compound	space group	case	functional	remark	work function [eV]
CoP	-	(100) film, thickness ≈ 8 Å	rSCAN	-	5.30
MoSiC2	R3m	(11-20) surface, 9.3 Å film	PBEsol	-	4.51
ZrAl$_{3}$	-	(100) film, thickness ≈ 8 Å	LDA	-	4.37
2H-NbS$_{2}$	-	sheet, 2-layer slab	rSCAN	-	6.28
(100) ordered Mg$_{0.6}$Zn$_{0.4}$O surface	C2/m, monoclinic	17.3 Å slab	LDA	-	5.13
(110) TaMn$_{2}$Al surface	Fm$\bar{3}$m, cubic	8.4 Å slab	PBEsol	-	4.73
(001) cubic SrSi$_{2}$ surface	-	6.6 Å slab	revPBE	-	3.25
(101) ordered Al$_{0.5}$In$_{0.5}$ surface	P4/mmm, tetragonal	12.9 Å slab	PBE	-	3.95
HfSnS$_{2}$Se$_{2}$	P2/m, monoclinic	sheet, 2-layer slab	HSEsol	doubtful: the run may have ended in a false, metastable or unconverged electronic or spin state	6.34
costibite CoSbS	Pmn21	(100) surface, 8.9 Å film	r²SCAN	-	4.87
(100) TiMo$_{2}$RuN$_{2}$ surface	Imm2, orthorhombic	8.3 Å slab	PBE	-	4.02
ordered Hf$_{0.5}$Zr$_{0.5}$NCl	-	Te atom occupying a Cl lattice site (next to 3 Hf and 3 N) in a sheet, 1 out of 8	PBEsol	-	5.95
(100) ordered TiNiGe$_{0.5}$Si$_{0.5}$ surface	Pmn2$_{1}$, orthorhombic	5.5 Å slab	PBEsol	-	4.58
PdTa$_{2}$Se$_{5}$	Cmcm, orthorhombic	sheet, 2-layer slab	PBE+D3(BJ)	-	5.02
(110) AuSn$_{3}$ surface	P4/mmm, tetragonal	8.4 Å slab	PBEsol	-	4.36
ZrSnTi$_{2}$Se$_{8}$	-	sheet	r²SCAN	doubtful	5.85